Calculated properties

binary-encounter-Bethe (BEB) theory on Hartree-Fock orbitals with an ωB97M-V threshold gives gaseous c-C4F8 (name: octafluorocyclobutane) (remark: not checked against measurements; its ionization threshold is unsure) an electron-impact ionisation rate coefficient for Maxwellian electrons at kT = 2 eV of 2.5e-17 m³/s, an electron-impact ionisation rate coefficient for Maxwellian electrons at kT = 3 eV of 3.5e-16 m³/s, an electron-impact ionisation rate coefficient for Maxwellian electrons at kT = 5 eV of 4.1e-15 m³/s and an electron-impact ionisation rate coefficient for Maxwellian electrons at kT = 10 eV of 3.9e-14 m³/s.